- Hf$_3$MnN in Cmcm, orthorhombic, neutral N vacancy defect, 30-atom host supercell: r2SCAN density of states within about 0.4 eV of the Fermi level 0.759 states/eV per atom
- Ba$_2$AuS$_3$ in C2/m, monoclinic, Bi on the Au site, 1 in every 5 substituted: SCAN+rVV10 density of states within about 0.4 eV of the Fermi level 0.106 states/eV per atom
- V$_6$IrGa in Pm-3, cubic, neutral vanadium vacancy defect, 32-atom host supercell: HSE06 density of states within about 0.4 eV of the Fermi level 0.644 states/eV per atom
- Mg5CuNi2O8 in P4/mmm, neutral Ni vacancy (site 1 of 2), 32-atom cell: MS1 density of states within about 0.4 eV of the Fermi level 0.124 states/eV per atom, spin polarisation near the Fermi level 14.42 %, net spin moment of the cell 4.896 μB, largest spin moment on one atom 1.695 μB
- rock-salt scandium mononitride in Fm-3m, cubic, Na on the Sc site, 1 in every 16 substituted: PBEsol density of states within about 0.4 eV of the Fermi level 0.244 states/eV per atom
- TaFe4In in F-43m: PBEsol density of states within about 0.4 eV of the Fermi level 0.819 states/eV per atom, spin polarisation near the Fermi level -5.22 %, largest spin moment on one atom 1.800 μB
- W$_3$VS$_4$Se$_4$ in Cm, monoclinic, neutral W vacancy defect (site 1 of 3), 24-atom host supercell: MVS density of states within about 0.4 eV of the Fermi level 0.383 states/eV per atom
- rhombohedral perovskite LaNiO$_3$, Pd on the Ni site, 1 in every 8 substituted: HSE06 density of states within about 0.4 eV of the Fermi level 0.213 states/eV per atom
- InAlS$_2$ in C2/m, monoclinic, I on the S site (2-fold site), 1 in every 16 substituted: HSE06 density of states within about 0.4 eV of the Fermi level 0.051 states/eV per atom
- Ti$_4$TaNb$_3$C$_8$ in C2/m, monoclinic, neutral Nb-on-Ti antisite (site 2 of 2), 48-atom host supercell: PBEsol density of states within about 0.4 eV of the Fermi level 0.309 states/eV per atom
- LaYGa$_2$Al$_2$ in P-3m1, trigonal, neutral Al vacancy defect, 24-atom host supercell: HSE06 density of states within about 0.4 eV of the Fermi level 0.478 states/eV per atom
- YNiP in P63/mmc: N12 density of states within about 0.4 eV of the Fermi level 0.489 states/eV per atom
- SrCu2O3 in Cmmm, Bi substituting for Sr, 1 in 6: vdW-DF3-opt1 density of states within about 0.4 eV of the Fermi level 0.314 states/eV per atom
- Mg$_2$Ir$_3$Zn$_3$ in Amm2, orthorhombic, neutral Ir vacancy defect (site 1 of 2), 24-atom host supercell: r²SCAN-L density of states within about 0.4 eV of the Fermi level 0.437 states/eV per atom
- CrMn$_2$C in Cmcm, orthorhombic: HSE06 density of states within about 0.4 eV of the Fermi level 0.592 states/eV per atom
- Pd$_2$ZnIn in P4/mmm, tetragonal, Si on the In site, 1 in every 8 substituted: r2SCAN density of states within about 0.4 eV of the Fermi level 0.330 states/eV per atom
- Ta$_4$Mo$_3$ in R3m, rhombohedral: HSE06 density of states within about 0.4 eV of the Fermi level 0.721 states/eV per atom
- TiMoReS$_6$, neutral Mo-on-S antisite (next to 1 Re and 2 Ti) in a sheet, 27-atom host supercell: r²SCAN+SOC density of states within about 0.4 eV of the Fermi level 0.134 states/eV per atom
- Y$_2$PtNi$_3$Si$_4$ in P-4m2, tetragonal, neutral Pt-on-Si antisite (site 1 of 3), 30-atom host supercell: HISS density of states within about 0.4 eV of the Fermi level 0.396 states/eV per atom
- WC-type hafnium monosulfide: MGGAC density of states within about 0.4 eV of the Fermi level 0.078 states/eV per atom
- CaYAgIn in F-43m, cubic, Ge on the In site, 1 in every 8 substituted: HSE06 density of states within about 0.4 eV of the Fermi level 0.384 states/eV per atom
- Ca2Pd9Sb4 in P-3m1, Y substituting for Ca, 16.7% Y: r2SCAN density of states within about 0.4 eV of the Fermi level 0.453 states/eV per atom
- HfZr$_2$TiN$_4$ in P3m1, trigonal, Ru on the Zr site (site 2 of 2), 1 in every 8 substituted: PBEsol density of states within about 0.4 eV of the Fermi level 0.317 states/eV per atom
- AuInSn in Cm, monoclinic: HSE06 density of states within about 0.4 eV of the Fermi level 0.320 states/eV per atom
- TiO in P-62m, Ga substituting for Ti (6-fold site), 1 in 18: GFN1-xTB (tight binding) density of states within about 0.4 eV of the Fermi level 1.259 states/eV per atom
- SrAu$_4$ZnIn in I-4m2, tetragonal, neutral interstitial O, 28-atom host supercell: PBEsol density of states within about 0.4 eV of the Fermi level 0.300 states/eV per atom
- Sn$_4$GeSe$_{10}$ in P-3m1, trigonal, In on the Sn site (site 2 of 2), 1 in every 12 substituted: rVV10 (remark: doubtful: it relaxed to a cell whose proportions differ from the given one's by over 8%) density of states within about 0.4 eV of the Fermi level 0.431 states/eV per atom
- TaWSSe$_3$ in P-6m2, hexagonal, neutral Se vacancy defect (site 2 of 3), 36-atom host supercell: HSE06 density of states within about 0.4 eV of the Fermi level 0.244 states/eV per atom
- Zr5TaIr2 in P-4m2: r2SCAN density of states within about 0.4 eV of the Fermi level 1.042 states/eV per atom, energy of mixing from Zr3Ir and Ta3Ir in the Pm-3n structure 28.81 meV/atom
- Co4PdSe8 in I-4m2, Fe substituting for Co, 1 in 8: PBEsol density of states within about 0.4 eV of the Fermi level 0.579 states/eV per atom, spin polarisation near the Fermi level -4.79 %, net spin moment of the cell 0.908 μB, largest spin moment on one atom 1.184 μB
- V2FePt6 in P-62m: r2SCAN (remark: not the ground state; doubtful) density of states within about 0.4 eV of the Fermi level 0.733 states/eV per atom, spin polarisation near the Fermi level -8.26 %, largest spin moment on one atom 3.197 μB
- Nb$_2$CSi in P6$_3$/mmc, hexagonal, Hf on the Nb site, 1 in every 16 substituted: r²SCAN+SOC density of states within about 0.4 eV of the Fermi level 0.358 states/eV per atom